Computed values

r2SCAN with HSE06 band edges run on 3C-SiC(001) with a Zr3In overlayer (remark: this method failed its lab check) finished: electron Schottky barrier = 0.17 eV, hole Schottky barrier = 2.05 eV
r2SCAN+rVV10 run on tetragonal Co2B(110)/cubic MgO(100) junction (remark: this method failed a lab check: work of separation) finished: work of separation = 1.18 J/m2